NiAl2 (space group I4/mmm), +2.25% shear strain between [001] and [100] by PW91 -> wavenumber of the lowest-lying optical phonon at the Brillouin zone centre (negative if imaginary) 202.0 cm⁻¹
CsPbBr2I (space group P4/mmm), +1.6% biaxial strain in the (100) plane, other dimensions held by PET-OMat-S (machine-learned potential) -> wavenumber of the lowest-lying optical phonon at the Brillouin zone centre (negative if imaginary) -27.63 cm⁻¹
Cd2I3Cl (space group R-3m) by vdW-DF-cx -> wavenumber of the lowest-lying optical phonon at the Brillouin zone centre (negative if imaginary) 42.62 cm⁻¹
alpha2-Ti₃Ga, +1.5% [11-20] uniaxial strain, lateral dimensions fixed by PBEsol -> wavenumber of the lowest-lying optical phonon at the Brillouin zone centre (negative if imaginary) 130.0 cm⁻¹
Pd₅CuSn₆ (space group P-3m1, trigonal) by PBEsol -> wavenumber of the lowest-lying optical phonon at the Brillouin zone centre (negative if imaginary) 49.78 cm⁻¹
SnBiSbTe₄ (space group I-4m2, tetragonal) by LDA -> wavenumber of the lowest-lying optical phonon at the Brillouin zone centre (negative if imaginary) -76.29 cm⁻¹
InBi (space group Pmmn, orthorhombic), (001) in-plane biaxial strain of -3%, no out-of-plane cell relaxation by PET-OMAD-S (machine-learned potential) -> wavenumber of the lowest-lying optical phonon at the Brillouin zone centre (negative if imaginary) 16.20 cm⁻¹
GaSe, sheet by PBE+D3 -> wavenumber of the lowest-lying optical phonon at the Brillouin zone centre (negative if imaginary) 54.72 cm⁻¹
PbCaHf₂O₆ (space group I-42m, tetragonal) by MACE-MPA-0 (machine-learned potential) -> wavenumber of the lowest-lying optical phonon at the Brillouin zone centre (negative if imaginary) -121.3 cm⁻¹
Sr₂ScNbO₆ (space group P4/mmm, tetragonal) by PBE -> wavenumber of the lowest-lying optical phonon at the Brillouin zone centre (negative if imaginary) -179.2 cm⁻¹
CoAl₂ (space group Cmmm, orthorhombic) by SevenNet-0 (machine-learned potential) (remark: doubtful: it relaxed to a cell whose proportions differ from the given one's by over 8%) -> wavenumber of the lowest-lying optical phonon at the Brillouin zone centre (negative if imaginary) 31.12 cm⁻¹
Hg₃Sb₂P₄ (space group P-43m, cubic) by MACE-MPA-0 (machine-learned potential) -> wavenumber of the lowest-lying optical phonon at the Brillouin zone centre (negative if imaginary) 16.82 cm⁻¹
Zn₄S₂SeTe (space group R3m, rhombohedral) by PET-OMAD-S (machine-learned potential) -> wavenumber of the lowest-lying optical phonon at the Brillouin zone centre (negative if imaginary) 38.42 cm⁻¹
NbW (space group Cmme) by PBEsol -> wavenumber of the lowest-lying optical phonon at the Brillouin zone centre (negative if imaginary) 98.08 cm⁻¹
rock-salt ZrN, (001) biaxial strain, ε = +1.5% by RPBE -> wavenumber of the lowest-lying optical phonon at the Brillouin zone centre (negative if imaginary) 423.3 cm⁻¹
Mg₂ZnO₃ (space group I4/mmm, tetragonal) by rigid-ion Morse (force field) -> wavenumber of the lowest-lying optical phonon at the Brillouin zone centre (negative if imaginary) 168.8 cm⁻¹